HSEsol gives Ga4As3Bi in P-43m a theoretical electronic band gap of 0.34 eV.
DFT (r2SCAN) gives Zr2TaTe6 in C2/m a theoretical electronic band gap of 0.00 eV.
DFT (r2SCAN) predicts that Y2Ir6B in Fm-3m has an isotropic Poisson ratio (VRH) of 0.279, an aggregate compressional wave velocity VP of 5.003 km s⁻¹, a transverse sound velocity vt of the polycrystalline aggregate of 2.771 km s⁻¹ and a Debye temperature ΘD from the average sound velocity of 369.9 K.
hybrid DFT (HSE06) gives Ge substituting for In (next to 6 Cu and 6 In) in CuIn in C2/m (1 in 15) a substitution energy E_sub of 0.46 eV.